We ran SevenNet-l3i5 (machine-learned potential) on monoclinic CoPdGe2 in P2_1, No. 4 (ε_biax = -1% in the (001) plane) and found that its atomic volume is 14 Å^3/atom.
We ran GGA-PBE on chalcopyrite LiGaTe2 and found that its atomic volume is 31 Å^3/atom.
When Mn6PbGeC2 in P4/mmm is calculated with MACE-MPA-0 (machine-learned potential), the atomic volume is 12 Å^3/atom.
We ran GGA-PBE on orthorhombic AuHgSn8 in C222, No. 21 (uniaxially strained by -1.6% along [100]) and found that its atomic volume is 27 Å^3/atom.
When cubic BaTaO3 in Pm-3m, No. 221 is calculated with GGA-PBEsol, the atomic volume is 14 Å^3/atom.
When monoclinic SnGe3S2Se2 in Pm, No. 6 (uniaxially strained by -1.2% along [010]) is calculated with rev-vdW-DF2, the atomic volume is 23 Å^3/atom.
We ran PBE+U on tetragonal GdNi2Si3 in I4/mmm, No. 139 and found that its atomic volume is 15 Å^3/atom.
We ran SevenNet-l3i5 (machine-learned potential) on orthorhombic CdZnSnO4 in Pmma, No. 51 (uniaxially strained by +3% along [001]) and found that its atomic volume is 14 Å^3/atom.